Calculated properties

Zr$_{6}$SnSi (No. 200) | r2SCAN+SOC | calculated band-gap energy: 0.00 eV